| formula | space group | system | method | remark | result |
|---|---|---|---|---|---|
| lutetium scandium aluminum oxide Lu2ScAlO6 | I4/m | - | MACE-MPA-0 (machine-learned potential) | without LO-TO splitting | highest phonon wavenumber at q = 0 (without LO–TO splitting) 798 cm-1 |
| intermetallic Cu2PtNi | R3m | - | MACE-MPA-0 (machine-learned potential) | - | volume 12.9 A^3/atom |
| W4GaS8 | F-43m | +0.75% biaxial strain in the (001) plane | PET-OMAD-S (machine-learned potential) | - | E_strain 1.031 meV/atom; mean biaxial stress (tension positive) 1.246 GPa |
| intermetallic NbW3 | P4/mmm | +3% shear, axes [100] and [001] | LDA | - | density of states N(E) averaged over approximately E_F ± 0.2 eV 0.382 states/eV per atom; average electron speed at the Fermi level 8.218 10⁵ m/s; E_strain 5.541 meV/atom; σ_shear 3.616 GPa |
| BaSrZr2O6 | Amm2 | - | SevenNet-0+D3(BJ) (machine-learned potential) | without LO-TO splitting | highest phonon wavenumber at q = 0 (without LO–TO splitting) 758 cm-1 |
| tantalum niobium carbide TaNb5C6 | P-6m2 | - | optB88-vdW | - | density of states N(E) averaged over approximately E_F ± 0.4 eV 0.744 states/eV per atom |
| Mn2SeTe | P2/m | uniaxial strain ∥ [001]: +3% | PET-OMat-S (machine-learned potential) | - | E_strain 4.292 meV/atom; longitudinal stress in uniaxial tension (+) or compression (−) 1.946 GPa |
| scandium indium nitride Sc3InN4 | P2/m | - | PET-OMat-S+D3(BJ) (machine-learned potential) | - | ΔE_f -1.54 eV per atom |
| Sb4S3Se3 | Pmc21 | uniaxial strain ∥ [001]: +3.6% | MACE-MPA-0+D3(BJ) (machine-learned potential) | - | volume 26.1 A^3/atom |
| SbPbPO6 | P312 | - | PBE | - | K_0 108 GPa |
| lead tin titanium oxide Pb3SnTi2O9 | P4mm | - | PBEsol | - | volume 12.9 A^3/atom |
| strontium zirconium ruthenium oxide Sr2ZrRuO6 | I4/m | uniaxial strain ∥ [001]: +0.8% | PBE | - | net spin moment 0.20 Bohr magnetons per atom |